Simulation summary

Cs2InGaSe4 (C2)
functional: PBEsol+D3(BJ)
ΔHf: -0.92 eV per atom

Mg3Al3Sb3SO2 (Cm), at the lattice parameters of Cd3Al3Sb3SO2
functional: hybrid DFT (HSE06)
computed band-gap energy: 0.48 eV

HfTiInN (P-3m1)
functional: DFT (r2SCAN)
ΔHf: -1.16 eV per atom

TaWCN (Pmn21)
functional: DFT-PBEsol
bulk modulus B0: 375 GPa

CsScTe2 (C2/c)
functional: DFT (r2SCAN)
static εr: 8.2

Ti4CuC2Sb (P-6m2)
functional: PET-OMat-S (machine-learned potential)
remark: doubtful: the cell is unstable against strain in DFT
modulus of rigidity (Hill average): 57.79 GPa
polycrystalline Young's modulus (Hill): 151.3 GPa
second-order elastic constant C11: 228.6 GPa
second-order elastic constant C12: 94.96 GPa
second-order elastic constant C13: 89.16 GPa
second-order elastic constant C33: 189.1 GPa

Sc2AuGa3 (P3m1)
functional: DFT-PBEsol
mean atomic volume: 17.8 Å³/atom

Ti2Mo2C3 (C2/m), +2.25% equibiaxial strain in (001), other strain components zero
functional: DFT-PBEsol
mean density of states in a window of roughly ±0.2 eV centred on EF: 0.405 states/eV per atom
strain-induced change in total energy: 19.06 meV per atom
mean in-plane normal stress in the tension-positive convention: 11.46 GPa

NaAg2ScCl6 (R-3), +1% axial strain in the [1-100] direction
functional: r2SCAN+D3(BJ)
average high-frequency dielectric constant: 3.435
directionally averaged long-wavelength refractive index: 1.853

Zn2GeSiBiSb3 (P1)
functional: BEEF-vdW
mean density of states in a window of roughly ±0.2 eV centred on EF: 0.034 states/eV per atom

HfPdCu4 (F-43m)
functional: DFT-PBEsol
mean atomic volume: 13.1 Å³/atom

InGa4P5 (R3m)
functional: DFT-PBEsol
ΔHf: -0.35 eV per atom

hafnium indium carbide MAX phase, 16 GPa
functional: hybrid DFT (HSE06)
mean atomic volume: 16.1 Å³/atom

Nb2Ru4Mo3 (P-3m1)
functional: DFT (LDA)
mean density of states in a window of roughly ±0.2 eV centred on EF: 1.051 states/eV per atom

Ca3SnSe4 (P4/mmm), -2.4% biaxial strain in the (001) plane
functional: hybrid DFT (HSE06)
mean atomic volume: 25.6 Å³/atom

body-centered tetragonal indium
functional: DFT-PBEsol
second-order elastic constant C44: 8.73 GPa
experiment: C44 = 6.55 GPa (single crystal, 293 K)